Calculated properties

r2SCAN+rVV10 run on Zn3BeSe4 (R3m, #160) finished: heat of formation = -0.83 eV per atom
PBEsol run on GaInMg5Ca (C2/c, #15) finished: heat of formation = -0.17 eV per atom
MACE-MPA-0 (machine-learned potential) run on BiLaCa2O6 (R-3, #148) finished: heat of formation = -2.54 eV per atom
PBEsol run on Al4Ru7CoTa4 (P-43m, #215) finished: heat of formation = -0.67 eV per atom
r²SCAN run on FeMnSi (P-62m, #189) finished: heat of formation = -0.35 eV per atom
WC run on AlV3Nb2 (R-3m, #166) (remark: doubtful: it includes the strain energy of another functional's geometry) finished: heat of formation = -0.13 eV per atom
HSE06 run on Pd5NiC2 (C2, #5) finished: heat of formation = 0.10 eV per atom
PET-MAD-S 1.6+D3(BJ) (machine-learned potential) run on BiSbSe4 (P-1) finished: heat of formation = -0.29 eV per atom
r2SCAN+rVV10 run on CuCo2Zr2 (P4/mbm, #127) finished: heat of formation = -0.11 eV per atom
PET-MAD-S 1.6 (machine-learned potential) run on Pb2Na2S3 (C2/m, #12) finished: heat of formation = -0.95 eV per atom
r²SCAN run on Y2ScC (C2/c) finished: heat of formation = -0.30 eV per atom
rev-vdW-DF2 run on Zr3O2Se3Te (Cm, #8) finished: heat of formation = -1.89 eV per atom
HSE06 run on Sn4Au2Ni (C2/m, #12) (remark: doubtful: it includes the strain energy of another functional's geometry) finished: heat of formation = -0.16 eV per atom
PET-OMat-S (machine-learned potential) run on ZnN6 (C2, #5) finished: heat of formation = 0.29 eV per atom [measured: ZnN6 (phase not stated): formation enthalpy 52 kcal/mol (298.15 K)]
r²SCAN run on ZrHf5C3N3 (Amm2, #38) finished: heat of formation = -1.58 eV per atom
HSE06+D3(BJ) run on TiHf3Te8 (R-3m, #166) (remark: doubtful: it includes the strain energy of another functional's geometry) finished: heat of formation = -0.89 eV per atom
PET-OMat-S (machine-learned potential) run on MoW4Ta2 (Cm, #8) finished: heat of formation = -0.08 eV per atom
PBEsol run on Ca4La2As3O2 (I4/mmm) finished: heat of formation = -1.94 eV per atom
r²SCAN run on WZr2Ge2 (P4/mbm, #127) finished: heat of formation = -0.65 eV per atom
r²SCAN run on YPtP (P-6m2) finished: heat of formation = -1.53 eV per atom
MACE-MPA-0 (machine-learned potential) run on Al2Ga3Y (P-3m1, #164) finished: heat of formation = -0.31 eV per atom
PET-OMat-S (machine-learned potential) run on ZrY2P3 (I4/mmm, #139) finished: heat of formation = -1.54 eV per atom
HSE06+D3(BJ) run on ScTe3 (Cmcm, #63) (remark: doubtful: it includes the strain energy of another functional's geometry) finished: heat of formation = -0.87 eV per atom
MACE-MPA-0 (machine-learned potential) run on FeAgCs2Cl6 double perovskite (remark: not the ground state) finished: heat of formation = -1.33 eV per atom